DFT results

(100) orthorhombic inverse perovskite Sr3SiO surface, 14.1 Å film | r²SCAN | surface energy σ: 0.6 J m-2
(100) SrCu3Ge2 surface (space group #12), 21.3 Å film | BEEF-vdW (remark: doubtful: it includes the strain energy of another functional's geometry) | surface energy σ: 1.0 J m-2
(10-10) PdNi3 surface (space group #166), 3.7 Å film | PBEsol | surface energy σ: 2.3 J m-2
(010) Y5ScN6 surface (space group #12), 5.1 Å film | r2SCAN+rVV10 | surface energy σ: 2.9 J m-2
(010) HfTa2C2 surface (space group #71), 4.3 Å film | PBEsol | surface energy σ: 2.6 J m-2
(001) SrMg4Ag2 surface (space group #136), 4.6 Å film | HSE12s (remark: doubtful: it includes the strain energy of another functional's geometry) | surface energy σ: 0.8 J m-2
Ti3Ge2 (space group P4/mbm), (100) surface, 13.5 Å film | MS0 (remark: doubtful: it includes the strain energy of another functional's geometry) | surface energy σ: 2.4 J m-2
(101) Y5PdIn4 surface (space group #123), 13.8 Å film | PET-OMAD-S (machine-learned potential) | surface energy σ: 1.2 J m-2
Rb3RhH6 (space group Fm-3m), (110) surface, 12.2 Å film | PBEsol | surface energy σ: 0.3 J m-2
AgSn4Se5 (space group I4/m), (100) surface, 9.2 Å film | HSE06 (remark: doubtful: it includes the strain energy of another functional's geometry) | surface energy σ: 0.2 J m-2
KAuSe (space group Cmcm), (010) surface, 4.1 Å film | WC | surface energy σ: 0.3 J m-2
(010) HgGeSe surface (space group #11), 9.9 Å film | PBEsol | surface energy σ: 0.3 J m-2